r2SCAN+rVV10 gives an individual Ag atom on the (100) surface of Pt (remark: this method missed its lab check on metal adatoms) an E_ads (vs. isolated atom, negative = bound) of -3.541 eV.
r2SCAN+rVV10 gives an O vacancy near the interface of an amorphous Al2O3 layer on a WSe2 monolayer (site in the amorphous Al2O3 film, 2.5 Å off interface 2, CN = 3 (Al)) (remark: one site in one model; shallow levels aren't counted; a lower structure may be missing) a thermodynamically stable charge state for a Fermi energy at the VBM of single-layer WSe2 of 2 e and an energetically favored charge state for a Fermi energy at the bottom of the conduction band of single-layer WSe2 of 0.00 e.
B2GP-PLYP-D3(BJ)//ωB97X-D3(BJ) gives the gas-phase dissociative ionization e⁻ + Bi(NMe2) → Bi + NMe2⁺ (rearranged) + 2 e⁻ (remark: not checked against measurements; a ground state's spin is unsure) a thermodynamic threshold (T = 0 K) of 7.34 eV.
binary-encounter-Bethe (BEB) theory on G0W0 levels//ωB97X-D3(BJ) predicts that gaseous LaOF (name: fluorooxolanthanum) (remark: not checked against measurements) has a total electron-impact ionization cross section at the peak of 9.54 Å² and an electron energy at the ionization cross section maximum of 82 eV.
harmonic transition-state theory on RPBE//rev-vdW-DF2 predicts that the SiH3CH3* → SiH2CH3* + H* step on Ni-terminated δ-Ni2Si(100), indexed with b < a < c, at an Si precoverage of 13.4 nm⁻² (cell cross-section 1.05 nm^2) (remark: the surface itself rearranges) has a base-10 logarithm of the per-site reverse rate constant in s⁻¹ at 300 °C and unit coverages of -4.3 and a log10 of the fraction of gas-phase collisions with the surface that lead to reaction at 300 °C of -10.6.
r2SCAN+rVV10 on rescaled rev-vdW-DF2 geometries gives Zn in place of one Ti atom 0.2 Å below the Si/Ti-terminated Ti5Si3(0001) surface (remark: the same calculation in rev-vdW-DF2 missed its lab check on pure metals; the slab may have a lower magnetic state) a substitution energy E_sub (Zn on the Ti site, elemental solid reference states) of 0.54 eV and a solute segregation energy (zero at the corresponding site 5.1 Å deep, negative where this site is more stable) of -1.39 eV.
harmonic transition-state theory on optB88-vdW//rev-vdW-DF2 gives the reaction SiH3Cl* → SiH3* + Cl* on Si-terminated MnP-type RhSi(011) (axes b < a < c) precovered with 4.4 PF3 per nm² (cell cross-section 1.58 nm^2) (remark: the same calculation in rev-vdW-DF2 missed its lab check on clean surfaces' barriers) a base-10 logarithm of the per-site reverse rate constant in s⁻¹ at 300 °C and unit coverages of -2.0 and a log10(reaction probability per collision from the gas) at 300 °C, site blocking by the layer ignored of -13.2.
HISS predicts that an O vacancy with added F near the interface of orthorhombic HfO2(100) on amorphous SiO2 (0.7 Å into the orthorhombic HfO2 from interface 1) (remark: one site in one model; a metastable level in HSE06; the same calculation in HSE06 missed its lab check) has an ε(+1/0) − E_VBM (orthorhombic HfO2) of 6.55 eV and an ε(0/-1) − E_VBM (orthorhombic HfO2) of 6.54 eV.
TASK on r2SCAN geometries predicts that GaAlAs2 (P-4m2) with Si on 6.25% of the Al sites (6.8×10²⁰ cm⁻³) (ordered alloy, periodic array of neutral dopants, at the undoped r2SCAN lattice, no spin-orbit coupling) (remark: not checked against measurements) has a conduction valley offset ΔE_Γ from the band edge (undoped host) of 0.160 eV, a Δ(E_Γ − E_c) of the Γ conduction valley on doping of 0.002 eV, an energy of the conduction-band valley at fractional position 0.94 along the Γ→M line relative to the conduction-band minimum, undoped host of 0.352 eV and a doping-induced change in the energy of the electron valley at 0.94 along the Γ→M line above the conduction band edge of -0.002 eV.
binary-encounter-Bethe (BEB) theory on G0W0 levels//ωB97X-D3(BJ) predicts that gaseous ZnCl2(C2H4) (name: dichloro(ethylene)zinc) (remark: not checked against measurements) has an electron collisional ionisation rate coefficient in a Maxwellian plasma with kT_e = 2 eV of 2.8e-16 m³/s, an electron collisional ionisation rate coefficient in a Maxwellian plasma with kT_e = 3 eV of 2.6e-15 m³/s, an electron collisional ionisation rate coefficient in a Maxwellian plasma with kT_e = 5 eV of 1.8e-14 m³/s and an electron collisional ionisation rate coefficient in a Maxwellian plasma with kT_e = 10 eV of 1e-13 m³/s.
DFT (r2SCAN) predicts that substitutional Si on the Ga site at the P-core 90° Shockley partial in GaP (gallium phosphide) (space group F-43m, no. 216) (Burgers vector 1/6⟨112⟩, line along ⟨110⟩, glide plane (111), core structure: glide set, with the double-period reconstruction, one defect per 15.4 Å of line) (remark: this method missed its lab check in Si; includes the potential of a charged line, which depends on the cell) has a binding energy to the dislocation (positive = attractive) at a Fermi level 0.45 eV above the VBM of 0.05 eV and a binding energy to the dislocation (positive = attractive) at a Fermi level 1.15 eV above the VBM of 1.10 eV.
DFT (PBEsol) gives the band of the Mo-O stretch of O bonded to Mo (one mode per cell) at the reacting site before the step O-MoOCl3* + H2S → O-MoOCl2(SH)* + HCl (earlier: MoOCl4 binds at O-H and loses Cl as HCl) on (101) surface of α-cristobalite SiO2 with 4.9 Q³ silanols/nm² (supercell cross-section 1.6 nm²) (remark: not checked against measurements) an integrated IR absorption intensity per cell, polarised along the surface normal of 10 km/mol.
DFT (PBEsol) gives the band of the symmetric N-H stretch of hydrogen-bonded NH2 bonded to Si (6 modes per cell) at the reacting site before the step N-H* + HfCl4 → N-HfCl3* + HCl on (10-10) surface of β-Si3N4 bearing 4.5 NH2 and 4.5 NH per square nanometer (supercell cross-section 1.3 nm²) (remark: not checked against measurements) an integrated IR absorption intensity per cell, polarised along the surface normal of 14 km/mol.
ωB97M-V/SMD//B3LYP-D4 with no outer waters gives the displacement of one H2O from [Cr(C2H3O2)(H2O)5]²⁺(aq) by C2H3O2⁻(aq) to form [Cr(C2H3O2)2(H2O)4]⁺(aq) (ligand, in any protonation state: acetate) (remark: this method missed its lab check; the method's mean absolute error on like measurements is 9.3 log units) a base-10 logarithm of the binding constant K at 25 °C of 11.8 and a standard reaction free energy ΔG° at 25 °C of -67.5 kJ mol⁻¹.
LAK on r2SCAN geometries gives an O atom (bonded to 2 Ga and 1 Zn; 3.02 Å from the defect) at an O vacancy with two H 3.4 and 5.8 Å away (charge +2; as one H on metal and a hydroxyl; the missing O was bonded to 2 Ga and 1 Zn; the metals nearest to the vacant site are Ga at 1.7 Å, Ga at 2.0 Å, Zn at 2.2 Å, Ga at 3.3 Å and Zn at 3.4 Å) in amorphous Ga-Zn mixed oxide with a molar Ga-to-Zn ratio of 2:1 (remark: such values missed their lab check; a learned potential made the glass; includes a lasting rearrangement of the glass) a C_Q(¹⁷O) of 4.56 MHz.
DD-r2SCAN + one-dimensional multiphonon theory with HSE06 coupling predicts that a F(O)-V(Zn) pair in zincite (zinc oxide) (total magnetic moment 1 μB for q = 0 and 0 μB for q = -1) (remark: the carrier changes its orbital on the way; from an extrapolated curve; near or past the s-wave limit, so it only shows fast capture; such values missed their lab check badly, and real capture can be far faster) has a hole capture cross-section σ_p at room temperature via direct multiphonon emission, defect charge q = -1 before capture of 1.4e-13 cm².
r2SCAN ΔSCF on r2SCAN+rVV10 geometries predicts that an O atom (in CHO2; bonded to C, and to In of the surface; accepting an H bond from O; one of 2 alike) of reacted HCOOH (split into CHO2 (on In) and H (on O)) on hydroxylated bixbyite In2O3(111), with 3.4 bridging OH per nm² (coverage 0.56 per nm²) (remark: other products may be lower) has an E_B(O 1s) (adsorbate-free surface E_vac = 0, calibrated to one experimental line) of 536.58 eV, an E_B(O 1s) − E_B(substrate O 1s) of 2.71 eV, an initial-state component of the O 1s binding energy shift with respect to the substrate line of 1.25 eV and a relaxation contribution to the O 1s chemical shift with respect to the substrate peak of 1.46 eV.
rev-vdW-DF2 on r2SCAN+rVV10 geometries predicts that the reaction As-Se + HCl → As-Cl + H-Se of one molecule with one As-Se bond in As2Se3 in non-crystalline form (lowest value found among bonds of this type) (remark: barely checked against measurements; a learned potential made the glass; probably about 0.2 eV too low, to judge by coupled cluster on molecules; the attacked bond doesn't fully break) has a TS energy (relative to the isolated molecule and bare glass) of 0.12 eV.
DFT (r2SCAN) predicts that an O atom (bonded to 2 In and 1 Ga; 3.28 Å from the defect) at an O vacancy with one H 4.0 Å away (charge -1; as H on metal; the missing O was bonded to 2 In and 2 Zn; the metals nearest to the vacant site are Ga at 1.6 Å, In at 1.6 Å, Zn at 2.1 Å, Ga at 3.2 Å and Zn at 3.4 Å) in amorphous In-Ga-Zn-O (In:Ga:Zn = 3:1:1) (remark: not checked against measurements; a learned potential made the glass; it may ionize in a larger cell; metals trap two of the electrons, and in HSE06 such forms are almost never as stable as charge +1; without the cell's charged background, about 0.2 eV higher per unit of positive charge; with the core hole its sign may differ) has a ΔE_B(O 1s, initial state) with respect to the pristine-film O average of -0.23 eV and an O 1s binding energy shift in the initial-state approximation, relative to the same atom without the defect of -0.20 eV.
DFT (r2SCAN) gives one impact of a neutral 25 eV Ar atom on Si0.5Ge0.5(100)-(2×1), with one H on each dimer atom (incident along the normal, aimed at a point 0.1 Å from the highest Si atom, on a line that passes 0.50 Å from H 1.4 Å above the top and 0.10 Å from Si at the top, slab at 0 K, at the moment of the greatest force on the projectile) (remark: not checked against measurements; one trajectory, not a mean) a potential energy with respect to the substrate at rest and the projectile at infinite separation of 11.46 eV.
r2SCAN+rVV10 gives an adsorbed Ga monomer on fully H-capped Si(111) (one H per topmost Si) (remark: may depend on the cell and k-mesh) a nearest-neighbor H distance at the saddle point of the minimum-barrier hop of 2.28 Å, an adatom height at the transition state of the easiest hop, relative to the clean surface's outermost atom of 0.56 Å, a Bader charge at the transition state of the lowest-barrier hop of 0.38 e and a magnitude of the adatom's Hirshfeld spin moment at the transition state of the lowest-barrier hop of 0.26 μB.
r2SCAN-D4/SMD//B3LYP-D4 predicts that the aqueous reaction between the HF2⁻ anion and SiF3-C(SiH3)3 (a cluster analogue of SiC or SiCO) that breaks the Si–C linkage (3 extra explicit H2O, [etchant] = 1 M, associative pathway) (remark: this method missed its lab check; no saddle was found, so a constrained structure stands in for it) has a G(TS1) − G(separated reactants) for Si–F formation at 25 °C of 33.4 kJ mol⁻¹ and a Gibbs energy of the third transition state relative to the separated reactants (Si-C breaks, 25 °C) of 65.4 kJ/mol.
harmonic transition-state theory on RPBE//rev-vdW-DF2 predicts that CH3C(CH2)N* → CH3CN* + CH2* on Co-precovered, Si-terminated CoSi2(111) (2.7 Co/nm²) (cell cross-section 1.12 nm^2) has a log10(k_1/s⁻¹), forward step, T = 200 °C of 1.4, a log10(k_1/s⁻¹), forward step, T = 300 °C of 3.5, a log10(k_1/s⁻¹), forward step, T = 400 °C of 5.0 and a base-10 logarithm of the per-site reverse rate constant in s⁻¹ at 300 °C and unit coverages of 7.0.
r2SCAN+rVV10 gives the band of the antisymmetric C-H stretch of CH3 bonded to C (2 modes per cell) at the reacting site after the step O-H* + Ru(EtCp)2 → O-Ru(EtCp)* + EtCpH on (0001)-oriented α-Al2O3 with a hydroxylated surface (15.3 bridging OH sites/nm²) (supercell cross-section 1.4 nm²) (remark: not checked against measurements; the product may have lower forms) an integrated IR absorption intensity per cell, polarised along the surface normal of 12 km/mol.
DFT (r2SCAN) predicts that a Ga atom (bonded to 4 O; 3.88 Å from the defect) at interstitial H (charge -1; as a hydroxyl; nearest metals Zn at 2.3 Å, Zn at 2.5 Å, Zn at 2.8 Å, Zn at 3.0 Å and Zn at 3.4 Å) in amorphous Ga-Zn oxide (Ga:Zn = 1:5) (remark: such values missed their lab check; a learned potential made the glass; metals trap two of the electrons, and in HSE06 such forms are almost never as stable as charge +1; includes a lasting rearrangement of the glass) has a ⁷¹Ga C_Q of -6.3 MHz and an electric field gradient asymmetry parameter of 0.86.
PBEsol ΔSCF on r2SCAN geometries predicts that an added Ti atom (bonded to 7 O at 1.92 to 2.32 Å; 3.2 Å into the monoclinic HfO2(010) from the electrode's outer plane) at Ti on Hf's site (3.2 Å into the monoclinic HfO2(010) from the electrode's outer plane) in a stack of (010)-oriented monoclinic HfO2 between (110)-oriented molybdenum electrodes with an additional 5.6 oxygen atoms per square nanometre (remark: atoms' shifts narrowly missed their lab check; one small model of the interface; a final state screened by an electron from the metal, up to 1 eV under the poorly screened one; the oxide's binding energies are probably too high) has a Fermi-level-referenced Ti 2p3/2 binding energy (calibrated with one measured line) of 456.93 eV.
optB88-vdW on rev-vdW-DF2 geometries predicts that an ordered monolayer of the carboxylic acid C12H25NO2 (R-COOH → RCOO* + ½ H2, R = 11-aminoundecyl) on bare W(110) surface (remark: not checked against measurements; a small difference, which magnifies errors; at one density or more, a carboxylate has bent over, and binds through its carbon too) has a differential reaction energy per molecule from 3.54 to 4.04 molecules/nm² (negative = favorable) of -3.0 eV and a differential reaction energy per molecule from 4.04 to 4.72 molecules/nm² (negative = favorable) of -3.9 eV.
r2SCAN+rVV10 predicts that the reaction Hf-O + NH3 → Hf-NH2 + H-O of one molecule with one Hf-O bond in La2Hf2O7 in non-crystalline form (at one 1.99 Å bond picked for a low product, with the attacked Hf bonded to 5 O, and the leaving O to 2 Hf and 2 La at angles of 95°, 124° and 127° to the bond, before the molecule comes) (remark: a learned potential made the glass) has a Bader effective charge of the Hf being attacked of 2.53 e and a net Bader charge on the departing O of -1.37 e.
HISS gives an indium dangling bond with two P neighbours and one O neighbour plus an added F atom, near a HfO2/InP(001) (In-terminated) interface (in the InP layer, 1.0 Å from its lower cation-terminated (001) boundary with HfO2 (interface 2)) (remark: one site in one model; the site was built around H, so may be tight; a lower structure may be missing; the passivant also bonds to other atoms; its depth differs with its charge; not checked against measurements) an energy released on binding a free F atom, with the defect in charge state +1 both before and after of 2.42 eV.
r2SCAN+rVV10 gives antipolar Pbca-Hf0.5Zr0.5O2 with 3.12% of the host cations replaced by zinc and 1.56% of the oxygen sites left vacant to compensate (on a (001) polar-phase template at 0% epitaxial strain, in its own energetically favored orientation, one Zr16Hf15ZnO63 quasirandom configuration) (remark: not checked against measurements) a total energy difference with respect to the Pca2_1 ferroelectric film of -10.8 meV per formula unit.
transition-state theory with Eckart tunneling on CCSD(T)//ωB97X-D3(BJ) gives the ligand-exchange pathway from InF3 + SiCl(CH3)3 to InClF2 + SiF(CH3)3 in the gas phase (remark: not checked against measurements; overstated, as the saddle lies below the reactants; its basis overbinds saddles with such heavy atoms, so the barrier is probably too low) a log10(k_∞/cm³ molecule⁻¹ s⁻¹) at 100 °C of -9.7, a log10(k_∞/cm³ molecule⁻¹ s⁻¹) at 200 °C of -10.3, a log10(k_∞/cm³ molecule⁻¹ s⁻¹) at 300 °C of -11.0 and a log10(k_∞/cm³ molecule⁻¹ s⁻¹) at 400 °C of -11.5.
LAK on r2SCAN geometries predicts that an O atom (bonded to 2 In and 1 Zn at 1.93 to 2.22 Å) in amorphous In-Zn oxide (In:Zn = 1:2) (defect-free, quenched sample 5) (remark: such values missed their lab check; a learned potential made the glass) has a C_Q(¹⁷O) of 5.20 MHz.